Simulation summary

Compound	System	Method	Remark	Bond dissociation energy at 0 K [eV]
the gas-phase dissociation TaCl2(OEt) → TaCl(OEt) + Cl	-	CCSD(T)//ωB97X-D3(BJ)	not checked against measurements; a ground state's spin is unsure	4.74
gas-phase dissociation TaCl4(NEtMe) → TaCl3(NEtMe) + Cl	-	r2SCAN-D4//ωB97X-D3(BJ)	not checked against measurements	3.88
gas-phase dissociation NiCp(OH) → Ni(OH) + Cp	-	PBE0-D3(BJ)//ωB97X-D3(BJ)	not checked against measurements	3.48
gas-phase dissociation CH2FCH=CH2 → allyl + F	parent molecule: 3-fluoropropene, allyl: allyl radical	B2GP-PLYP-D3(BJ)//ωB97X-D3(BJ)	not checked against measurements	4.09
gas-phase CH2ClI fragmenting into CH2I and atomic chlorine	-	PBE0-D3(BJ)//ωB97X-D3(BJ)	not checked against measurements	3.33
gas-phase IrH2 fragmenting into IrH and atomic hydrogen	-	PBE0-D3(BJ)//ωB97X-D3(BJ)	not checked against measurements	2.98
gas-phase dissociation Hf(iPr)Cl3 → Hf(iPr)Cl2 + Cl	-	B2GP-PLYP-D3(BJ)//ωB97X-D3(BJ)	not checked against measurements	5.54
separation of gas-phase Y(NH2) into neutral Y and NH2 fragments	-	CCSD(T)//ωB97X-D3(BJ)	not checked against measurements; an atom's spin-orbit lowering may be too small	4.36